formula	space group	functional	ρ_calc [g/cm^3]	formation energy with respect to competing phases [meV per atom]	atomisation energy per atom [eV atom⁻¹]
orthorhombic Cs2O3Pb	Cmc21	PBE	6.09	-52	3.47
orthorhombic ordered MnSe0.5S0.5	Pmmn	r2SCAN+rVV10	5.07	8	4.19